{"compound": "alpha-quartz SiO2", "space_group": "P3221", "system": "Sn on Si's site next to interstitial Cu, charge +1, atom: Cu with 2 O at 1.89 to 1.92 Å, part of the defect", "method": "r2SCAN ΔSCF", "remark": "such values missed their lab check, which had only other elements", "Cu 2p core-level binding energy shift relative to interstitial Cu in charge state +1 [eV]": -0.12, "initial-state contribution to the Cu 2p core-level shift relative to interstitial Cu in charge state +1 [eV]": 0.03, "core-hole screening contribution to the Cu 2p binding-energy shift with respect to the copper interstitial with charge +1 [eV]": -0.15}